Calculated properties

Formula  System  Method  Remark  Result
5-atom Al cluster on Ru(0001), with a full layer of H in fcc hollows  most stable cluster geometry obtained, surface reaction not included  PBEsol  the same calculation in r2SCAN+rVV10 missed its lab check; a larger cell may hold a lower, longer shape; rests on an intact structure that is metastable against reacting with the surface  binding energy per atom against isolated adatoms (positive if bound) 0.54 eV; energy to detach one atom as an isolated adatom 0.69 eV; energy per atom relative to the bulk metal 0.16 eV; binding energy per atom against free atoms (positive if bound) 3.64 eV
Ir2 cluster on H-terminated Si(111) (one H per top Si atom)  lowest-energy structure found, surface reactions included  HSE06+D3(BJ)//r2SCAN+rVV10  the same calculation in r2SCAN+rVV10 missed its lab check; it reacts with the surface, and a lower structure may well be missing  binding energy per atom against isolated adatoms (positive if bound) 0.76 eV; binding energy per atom against free atoms (positive if bound) 5.58 eV